First-principles data

| crystal | symmetry | case | method | result | expt. |
|---|---|---|---|---|---|
| S5Sc2Zr | C2/m | - | r²SCAN | theoretical density 3.14 g cm⁻³; energy relative to competing phases 21 meV per atom; cohesive energy (E_coh) 5.59 eV per atom | - |
| CaF6Np | P-6m2 | - | r²SCAN | theoretical density 6.59 g cm⁻³; energy relative to competing phases 92 meV per atom; cohesive energy (E_coh) 5.46 eV per atom | - |
| AsBO3 | R3 | - | r²SCAN | theoretical density 1.59 g cm⁻³ | - |
| CsScSe2 | R-3m | - | r2SCAN+rVV10 | theoretical density 4.85 g cm⁻³; energy relative to competing phases -28 meV per atom; cohesive energy (E_coh) 4.46 eV per atom | - |
| FeMoO4 | I41md | - | r2SCAN+U | theoretical density 5.47 g cm⁻³; energy relative to competing phases 64 meV per atom | FeMoO4 (β (MnMoO4 type, monoclinic), C2/m): density 4.368 g/cm³ (X-ray density) |
| N2SnSr | R-3m | - | PBE | theoretical density 6.56 g cm⁻³; energy relative to competing phases 148 meV per atom; cohesive energy (E_coh) 4.06 eV per atom | - |
| Ba2BiO6Y | R-3 | - | r²SCAN | theoretical density 7.00 g cm⁻³; energy relative to competing phases -92 meV per atom; cohesive energy (E_coh) 5.43 eV per atom | - |
| LiMg2Sc7 | P-6m2 | - | PBE | theoretical density 2.53 g cm⁻³; energy relative to competing phases 33 meV per atom; cohesive energy (E_coh) 3.33 eV per atom; N(EF) 1.47 per eV per atom | - |
| Cl3STa | P-421m | - | r2SCAN+rVV10 | theoretical density 4.15 g cm⁻³; energy relative to competing phases 69 meV per atom; cohesive energy (E_coh) 4.49 eV per atom | - |
| Ce3PaSc2 | I41/amd | non-spin-polarized | r²SCAN | theoretical density 8.00 g cm⁻³; cohesive energy (E_coh) 4.26 eV per atom; N(EF) 2.906 per eV per atom | - |
| BrRhTe | F-43m | - | PBE | theoretical density 6.08 g cm⁻³; energy relative to competing phases -31 meV per atom; cohesive energy (E_coh) 3.62 eV per atom | - |
| Cl2FGd2N | P-4m2 | - | PBE | theoretical density 6.36 g cm⁻³; cohesive energy (E_coh) 5.20 eV per atom | - |
| B7Ta3W5 | Amm2 | - | r²SCAN | theoretical density 15.19 g cm⁻³; energy relative to competing phases 26 meV per atom; cohesive energy (E_coh) 7.68 eV per atom; N(EF) 0.30 per eV per atom | - |
| AsLiMn3Te2 | P21/m | - | r²SCAN | theoretical density 4.68 g cm⁻³; cohesive energy (E_coh) 3.31 eV per atom | - |
| NaMn2AcO6 | Fm-3m | - | r²SCAN | theoretical density 6.95 g cm⁻³; cohesive energy (E_coh) 5.27 eV per atom | - |
| CaRhRu | Cmcm | - | r²SCAN | theoretical density 7.68 g cm⁻³; energy relative to competing phases 56 meV per atom; cohesive energy (E_coh) 4.81 eV per atom; N(EF) 0.81 per eV per atom | - |